Simulation summary

formula & symmetry & case & method & remark & result & measured \\
\hline
IrRu3O8 & R-3 & - & PBEsol & - & formation energy from the elements -1.03 eV per atom & - \\
rhombohedral TaCr$_3$S$_8$ & R-3m, No. 166 & neutral interstitial Cr (Cr$_\text{i}$), 24-atom cell & PBEsol+DMFT & - & largest long-lived d-shell local moment in the paramagnetic state 3.074 μB; largest instantaneous d-electron local moment 3.314 μB & - \\
tetragonal Ba$_2$Se$_3$ & I4$_1$md, No. 109 & As-for-Se substitution (As$_\text{Se}$) (5-fold site), 1 in 18 & MACE-MPA-0 (machine-learned potential) & - & ΔE$_{sub}$ 1.24 eV & - \\
triclinic K$_2$SnSeTe & P-1, No. 2 & neutral vacant K site (Va$_\text{K}$) (6-fold site), 30-atom cell & r2SCAN & - & average outward displacement of the defect's nearest neighbors 0.040 Å; max. displacement of host atoms 0.162 Å & - \\
BaCuZn2 & R-3m & (11-20) surface, 4.3 Å film & r2SCAN & - & DOS near E$_F$ (about ±0.2 eV) 0.738 states/eV per atom & - \\
Sb2Te3 & Fdd2 & - & MS-B86bl & doubtful: it relaxed to a cell whose proportions differ from the given one's by over 8% & reciprocal of the direction-averaged inverse hole effective mass 0.148 m_e & Sb2Te3 (R-3m): hole mass = 0.34 m_e (300 K) \\
Pt$_5$In & - & (010)-oriented film, about 8 Å thick ({110} on the underlying cubic axes), with Au for the outermost Pt & PBEsol & - & average nearest-neighbour interatomic distance 2.793 Å; thickness t measured between outermost atomic centres 7.202 Å; distance from a substituted site to the nearest host atom in the film 2.804 Å & - \\
triclinic Ti$_{13}$Ni$_2$ & P-1, No. 2 & - & vdW-DF2 & - & DOS near E$_F$ (about ±0.4 eV) 1.376 states/eV per atom & - \\
(100) tetragonal TiCu$_8$ surface & I4/mmm, No. 139 & 7.7 Å film & PBEsol & - & DOS near E$_F$ (about ±0.2 eV) 0.613 states/eV per atom & - \\
triclinic KNa$_2$Pb$_2$Cl$_8$ & P-1, No. 2 & - & PBEsol & doubtful: it relaxed to a cell whose proportions differ from the given one's by over 8% & DOS near E$_F$ (about ±0.4 eV) 0.306 states/eV per atom; ΔE$_{mix}$ vs. P-1 K$_3$Pb$_2$Cl$_8$ and P-1 Na$_3$Pb$_2$Cl$_8$ 16.69 meV/atom & - \\
NbPt3 & P21/m & Sn substituting for Pt (site 3 of 4), 1 in 24 & SOGGA & - & DOS near E$_F$ (about ±0.4 eV) 0.531 states/eV per atom & - \\
tetragonal ScGeSe & P4/nmm, No. 129 & - & N12 & - & DOS near E$_F$ (about ±0.2 eV) 0.405 states/eV per atom & - \\
RhCo2NiAl4 & R-3m & (10-10) surface, 5.9 Å film & LDA & - & work function Φ 4.42 eV & - \\
orthorhombic CuSiO$_3$ & Pmma, No. 51 & Cd-for-Cu substitution (Cd$_\text{Cu}$), 1 in 8 & optB88-vdW+U & not the ground state & net spin magnetic moment per cell 7 μB; maximum local spin moment 0.734 μB & - \\
tetragonal Ag$_2$ZnSiTe$_4$ & I-4, No. 82 & Bi-for-Si substitution (Bi$_\text{Si}$), 1 in 5 & r2SCAN+D4 & - & net spin magnetic moment per cell 0.996 μB; maximum local spin moment 0.111 μB & - \\
rhombohedral Zr$_4$NbCN$_4$ & R-3m, No. 166 & neutral Nb-on-Zr antisite defect (Nb$_\text{Zr}$) (next to 3 C and 3 N), 30-atom cell & r2SCAN & - & average outward displacement of the defect's nearest neighbors -0.018 Å; max. displacement of host atoms 0.031 Å & - \\
monoclinic V$_5$As$_3$ & C2/c, No. 15 & P-for-As substitution (P$_\text{As}$) (next to 2 As and 8 V), 1 in 12 & r2SCAN & - & DOS near E$_F$ (about ±0.4 eV) 0.721 states/eV per atom & - \\
rhombohedral W$_4$C$_3$ & R-3m, No. 166 & - & r2SCAN & - & cell parameter a 3.022 Å; unit-cell parameter c 29.91 Å; calculated density 16.24 g/cm³; average nearest-neighbour interatomic distance 2.133 Å; minimum interatomic distance 2.125 Å & - \\
monoclinic TiHf$_5$C$_5$N & P2/m, No. 10 & neutral H in an interstitial position (H$_\text{i}$), 24-atom cell, from the pure elements & BLYP & doubtful: it includes the strain energy of another functional's geometry & E$_f$ 1.39 eV & - \\
trigonal Na$_2$H$_6$PtO$_6$ & P-3, No. 147 & isolated sheet, 2 layers & r2SCAN+D3(BJ) & - & E$_{vac}$ − E$_{CBM}$ 1.66 eV & - \\
TaIrCoAl & R3m & neutral Co-on-Ir antisite, 32-atom cell, from the pure elements & SevenNet-l3i5 (machine-learned potential) & - & E$_f$ 0.18 eV & - \\
(11-20) rhombohedral AuCoO$_2$ surface & R-3m, No. 166 & 12.9 Å film & r2SCAN+rVV10 & - & work function Φ 4.95 eV & - \\
trigonal W$_3$MoSe$_3$Te$_5$ & P3m1, No. 156 & Nb-for-W substitution (Nb$_\text{W}$) (next to 6 Se), 1 in 9 & r2SCAN & doubtful & net spin magnetic moment per cell 0.132 μB; maximum local spin moment 0.035 μB & - \\
(100) tetragonal ScAsTe surface & P4/nmm, No. 129 & 3.9 Å film & HSE12s+SOC & doubtful: this k-mesh is coarse for a metal & VBM depth below vacuum 5.45 eV & - \\